- Si27C18O45H54 model of organosilicate glass (SiCOH) with a methyl-to-silicon ratio of 2:3, reaction Si-CH3 + HF → Si-F + CH4 of one molecule with one Si-CH3 bond, at one 1.84 Å bond picked as typical, with the attacked Si bonded to 3 O and 1 C, and the leaving C to 3 H and 1 Si at angles of 110°, 111° and 111° to the bond, with the molecule beside it, before it reacts: r2SCAN+rVV10 (remark: the glass is a bond-switching model) distance from the attacked Si to the leaving C 1.84 Å, distance from the attacked Si to the molecule's F 3.53 Å, distance from the molecule's F to the transferred H 0.96 Å, distance from the leaving C to the transferred H 2.91 Å
- methyl-terminated OSG (SiCOH) with Me/Si ≈ 0.33 (Si30C10O55H30 cell), reaction Si-CH3 + NH3 → Si-NH2 + CH4 of one molecule with one Si-CH3 bond, at one 1.83 Å bond picked for a low product, with the attacked Si bonded to 3 O and 1 C, and the leaving C to 3 H and 1 Si at angles of 109°, 112° and 113° to the bond, with the molecule beside it, before it reacts: r2SCAN+rVV10 (remark: the glass is a bond-switching model) distance from the attacked Si to the leaving C 1.88 Å, distance from the attacked Si to the molecule's N 2.06 Å, distance from the molecule's N to the transferred H 1.02 Å, distance from the leaving C to the transferred H 2.83 Å
- hydrogenated amorphous silicon carbonitride (a-SiCN:H, 39 at.% H, Si36N22C28H54 cell), reaction Si-C + H2 → Si-H + H-C of one molecule with one Si-C bond, at one 1.89 Å bond picked for a low product, with the attacked Si bonded to 1 H, 1 N and 2 C, and the leaving C to 1 H and 3 Si at angles of 90°, 110° and 146° to the bond, in the product: r2SCAN+rVV10 (remark: the glass is a bond-switching model) distance from the attacked Si to the leaving C 3.61 Å, distance from the attacked Si to the molecule's attacking H 1.49 Å, distance from the molecule's attacking H to the transferred H 3.29 Å, distance from the leaving C to the transferred H 1.10 Å
- hydrogenated amorphous silicon carbonitride (a-SiCN:H, 21 at.% H, Si46N32C26H28 cell), reaction Si-C + NH3 → Si-NH2 + H-C of one molecule with one Si-C bond, at one 1.88 Å bond picked as typical, with the attacked Si bonded to 2 N and 2 C, and the leaving C to 1 H and 3 Si at angles of 109°, 114° and 116° to the bond, in the product: r2SCAN+rVV10 (remark: the glass is a bond-switching model) distance from the attacked Si to the leaving C 2.79 Å, distance from the attacked Si to the molecule's N 1.73 Å, distance from the molecule's N to the transferred H 1.97 Å, distance from the leaving C to the transferred H 1.08 Å